Calculated properties

- Ta2NbPO10 (space group Pm): PET-OMAD-S (machine-learned potential) volume 12.9 Å³/atom